First-principles data

p(2×2) buckled-dimer reconstruction of clean Si(100), band of the antisymmetric C-H stretch of CH3 bonded to Si (6 modes per cell) at the reacting site after the step SiMe3(NMe2) → SiMe3* + NMe2*, computational cell 1.2 nm² in area | GGA-PBEsol (remark: not checked against measurements; the product may have lower forms; rough, from few k-points) | in-plane infrared intensity Ix + Iy per cell: 23 km/mol
amorphous SiO2 with 4.1 OH per nm², band of the antisymmetric C-H stretch of CH2 bonded to two C (mixed with the antisymmetric C-H stretch of CH2 bonded to C and Si; one mode per cell) at the reacting site after the step O-H* + Si(nPr)Cl3 → O-Si(nPr)Cl2* + HCl, 1.5 nm² cell | GGA-PBEsol (remark: not checked against measurements; one small patch, and a learned potential made the glass; the product may have lower forms) | per-cell infrared absorption intensity for light polarized normal to the surface: 0.8 km/mol
4H-SiC(0001) with 1 ML of H atop the surface Si atoms, band of the bend of SiH bonded to three C (10 modes per cell) at the reacting site before the step Si-H* + MoO2Cl2 → Si-MoO2Cl* + HCl, computational cell 1.0 nm² in area | GGA-PBEsol (remark: not checked against measurements; rough, from few k-points) | in-plane infrared intensity Ix + Iy per cell: 3300 km/mol
Ge(100)-(2×1), with one OH and one H on each dimer, and every OH on the same side of the row, band of the Ge-O stretch of O bonded to Ge and Hf (mixed with the Hf-O stretch of O bonded to Ge and Hf; one mode per cell) at the reacting site after the step O-H* + HfCl4 → O-HfCl3* + HCl, 1.3 nm² cell | GGA-PBEsol (remark: not checked against measurements; the product may have lower forms) | per-cell infrared absorption intensity for light polarized normal to the surface: 1.7 km/mol
GaN(0001), with OH on three in four of the top Ga atoms and H2O on the rest, band of the torsion of OH2 bonded to Ga (mixed with the bend of OH bonded to Ga; the highest in wavenumber of 3 such; one mode per cell), 1.0 nm² cell | r²SCAN+rVV10 (remark: not checked against measurements; the slab has an unscreened polarization field) | per-cell infrared absorption intensity for light polarized normal to the surface: 0.0 km/mol
hydroxylated monoclinic HfO2(-111), with 2.3 terminal OH and 2.3 bridging OH per nm², band of the O-H stretch of OH bonded to Hf (one mode per cell) at the reacting site after the step (O)2HfCl2* + H2O → (O)2HfCl(OH)* + HCl (earlier: HfCl4 binds at O-H and loses Cl as HCl, then the grafted group loses Cl as HCl to another O-H), 1.3 nm² cell | rev-vdW-DF2 (remark: not checked against measurements; the product may have lower forms) | per-cell infrared absorption intensity for light polarized normal to the surface: 10 km/mol
hydroxylated α-Al2O3(0001), with 15.3 bridging OH per nm², band of the Si-Cl stretch of Cl bonded to Si (mixed with the motion of the slab's own bonds; one mode per cell) at the reacting site after the step O-H* + SiH2Cl2 → O-SiH2Cl* + HCl, 1.4 nm² cell | rev-vdW-DF2 (remark: not checked against measurements; the product may have lower forms; less sure, as it couples to atoms that were held) | per-cell infrared absorption intensity for light polarized normal to the surface: 14 km/mol
β-Si3N4(0001) with 6.0 NH2 and 6.0 NH per nm², band of the bend of NH bonded to two Si (2 modes per cell) at the reacting site before the step Mo(CO)6 → Mo(CO)5* + CO, 1.5 nm² cell | r²SCAN+rVV10 (remark: not checked against measurements) | per-cell infrared absorption intensity for light polarized normal to the surface: 20 km/mol
AlN(0001) surface with 75% of the surface Al sites terminated by OH and 25% by H₂O, band of the O-H stretch of OH bonded to Al (2 modes per cell), computational cell 1.0 nm² in area | GGA-PBEsol (remark: not checked against measurements; the slab has an unscreened polarization field) | per-cell infrared absorption intensity for light polarized normal to the surface: 16 km/mol
clean Ru(0001) surface, band of the wag of NH2 bonded to two Ru (one mode per cell) at the reacting site after the step NH3 → NH2* + H* (NH3 dissociates at a bond to H), computational cell 1.0 nm² in area | rev-vdW-DF2 (remark: not checked against measurements; the product may have lower forms) | per-cell infrared absorption intensity for light polarized normal to the surface: 0.1 km/mol